BaUSi₂O₈ in #63 | r²SCAN | field gradient Vzz (Si) 1.47 ×10²¹ V/m² | field gradient's asymmetry (Si) 0.44
TiTeSe in P21/m | r2SCAN+rVV10 | field gradient Vzz (Ti) -2.38 ×10²¹ V/m² | field gradient's asymmetry (Ti) 0.14 | quadrupole coupling size (Ti) 14.2 MHz | highest NQR line (Ti) 3.04 MHz | field gradient Vzz (Te) 12.6 ×10²¹ V/m² | field gradient's asymmetry (Te) 0.83
titanium niobium oxide TiNbO₄ in #2 | r2SCAN+U | field gradient Vzz (Ti) 5.20 ×10²¹ V/m² | field gradient's asymmetry (Ti) 0.23 | quadrupole coupling size (Ti) 31.1 MHz | highest NQR line (Ti) 6.62 MHz | field gradient Vzz (Nb) 7.62 ×10²¹ V/m² | field gradient's asymmetry (Nb) 0.13
BaIr12B6 in R-3m | r²SCAN | field gradient Vzz (Ba) -5.40 ×10²¹ V/m² | field gradient's asymmetry (Ba) 0.00 | quadrupole coupling size (Ba) 30.8 MHz | highest NQR line (Ba) 15.4 MHz | field gradient Vzz (B) -0.50 ×10²¹ V/m² | field gradient's asymmetry (B) 0.86
Ba₆SbTe₂I₃ in #12 | r2SCAN+rVV10 | field gradient Vzz (Sb) 3.10 ×10²¹ V/m² | field gradient's asymmetry (Sb) 0.07 | quadrupole coupling size (Sb) 40.7 MHz | highest NQR line (Sb) 12.2 MHz | field gradient Vzz (Te) 3.29 ×10²¹ V/m² | field gradient's asymmetry (Te) 0.01
lanthanum titanium vanadium sulfide La₂TiVS₆ in #14 | r²SCAN | field gradient Vzz (La) -6.51 ×10²¹ V/m² | field gradient's asymmetry (La) 0.44 | quadrupole coupling size (La) 32.4 MHz | highest NQR line (La) 6.80 MHz | field gradient Vzz (Ti) 2.05 ×10²¹ V/m² | field gradient's asymmetry (Ti) 0.85
C7H10CuF6NS2 in C2/c | r2SCAN+rVV10 | field gradient Vzz (N) -6.05 ×10²¹ V/m² | field gradient's asymmetry (N) 0.07 | quadrupole coupling size (N) 2.99 MHz | highest NQR line (N) 2.30 MHz | field gradient Vzz (Cu) -1.38 ×10²¹ V/m² | field gradient's asymmetry (Cu) 0.14
barium rhodium platinum antimonide Ba₂Rh₃PtSb₄ in #115 | r²SCAN | field gradient Vzz (Ba) 0.82 ×10²¹ V/m² | field gradient's asymmetry (Ba) 0.63 | quadrupole coupling size (Ba) 4.69 MHz | highest NQR line (Ba) 2.49 MHz